NaRuPb₂O₆ [P2₁/c, No. 14], (001) face, 4.0 Å thick layer by r2SCAN -> ionisation energy 5.3 eV
Bi₂SSeI₂ [Pm, No. 6], 2D sheet, 3 layers thick by TASK (remark: doubtful) -> ionisation energy 6.2 eV
FeF2, (001) film, about 10 Å thick by HSE12s (remark: not the ground state; doubtful: this k-mesh is coarse for a metal) -> ionisation energy 6.8 eV
YTlSSe [P6₃mc, No. 186], (112̄0) face, 10.1 Å thick layer by HISS -> ionisation energy 4.8 eV
LaNiO₆I [P312, No. 149], (112̄0) face, 7.8 Å thick layer by r²SCAN+rVV10 -> ionisation energy 5.8 eV
CaAl₂Te₄ [P4/nbm, No. 125], (100) face, 12.0 Å thick layer by GAM -> ionisation energy 5.5 eV
Ag2GeO3 [Cmc21], (100) surface, 4.8 Å film by PBEsol -> ionisation energy 5.6 eV
Ge₄S₂SeTe [P2₁/m, No. 11], (010) face, 3.9 Å thick layer by PBEsol -> ionisation energy 4.8 eV
BaBePH [P3m1], (11-20) surface, 17.9 Å film by HSE06 -> ionisation energy 4.1 eV
KCl2 [C2/m], (010) surface, 4.3 Å film by TASK -> ionisation energy 6.6 eV
AsNbO₄ [P1̄, No. 2], 2D sheet, 2 layers thick by HSE06+D3 -> ionisation energy 7.1 eV
hafnium orthosilicate (HfSiO₄) [I4₁/amd, No. 141], (110) face, 7.0 Å thick layer by r2SCAN -> ionisation energy 8.2 eV
CdHgTe₂ [Pnma, No. 62], (001) face, 18.0 Å thick layer by PBEsol -> ionisation energy 4.9 eV
TeSe₂ [C2/m, No. 12], 2D sheet, 4 layers thick by MVS -> ionisation energy 5.1 eV
LiH₂N, substitutional Ni on the Li site (Ni_Li) in a sheet, 12.5% Ni-doped by r2SCAN (remark: doubtful: the cells may differ in a second way, such as a distortion that only some of them made, so their differences needn't come from the stated change) -> ionisation energy 3.1 eV
NaGeP [P6₃mc, No. 186], (112̄0) face, 7.2 Å thick layer by HISS -> ionisation energy 4.2 eV
disodium peroxide (NaO) [P6₃/mmc, No. 194], (112̄0) face, 7.4 Å thick layer by r2SCAN -> ionisation energy 3.1 eV
Sr₃BeN₂O [P4/mmm, No. 123], (110) face, 13.2 Å thick layer by HISS -> ionisation energy 3.5 eV
Bi₂Se₂Te, substitutional S on the Se site (S_Se) (6-fold site) in a sheet, 1/14 substitution by r2SCAN (remark: doubtful) -> ionisation energy 5.7 eV
alpha-cristobalite SiO2 [P41212], (101) surface, 8.2 Å film by PBEsol -> ionisation energy 8.6 eV; vs measured: SiO2 (amorphous): ionisation energy 9.4 eV
BeZnS₂ [Pmc2₁, No. 26], (010) face, 12.5 Å thick layer by mTASK -> ionisation energy 6.2 eV
HfZrSnS₆, 2D sheet by vdW-DF3-opt2 -> ionisation energy 6.8 eV
KAuC2 [P4/mmm], (110) surface, 6.0 Å film by HSE12 -> ionisation energy 5.9 eV
RbAgO₂ [Cmcm, No. 63], (100) face, 9.3 Å thick layer by r²SCAN+rVV10 -> ionisation energy 3.9 eV